{"formula": "P63mc MgTe(10-10) on P-421m AgYTe2(100)", "xc": "r²SCAN+rVV10 with HSE06 band edges", "valence-band edge of MgTe above that of AgYTe₂ [eV]": -0.609, "conduction-band edge of MgTe above that of AgYTe₂ [eV]": 1.07}
{"formula": "Si₀.₂₁₈₇₅Ge₀.₇₈₁₂₅/Ge interface (substrate: Ge(110))", "xc": "HSE06 with spin–orbit coupling", "conduction-band edge of Ge above that of Si₀.₂₁₈₇₅Ge₀.₇₈₁₂₅ [eV]": 0.0337, "valence-band edge of Si₀.₂₁₈₇₅Ge₀.₇₈₁₂₅ above that of Ge [eV]": -0.150, "calculated energy gap of Si₀.₂₁₈₇₅Ge₀.₇₈₁₂₅ [eV]": 0.832, "calculated energy gap of Ge [eV]": 0.716}
{"formula": "R-3m MgCN2(01-12) on P63/mmc BaAgSb(0001), fit 2", "xc": "r²SCAN+rVV10 with HSE06 band edges", "valence-band edge of MgCN₂ above that of BaAgSb [eV]": -4.91, "conduction-band edge of MgCN₂ above that of BaAgSb [eV]": -0.234}
{"formula": "Re on Si(001)", "measured": "Re on Si: Schottky barrier for electrons = 0.75 eV (lightly doped n-type, diode saturation current)", "xc": "r²SCAN with HSE06 band edges", "electron barrier height [eV]": 0.459, "hole barrier height [eV]": 0.660}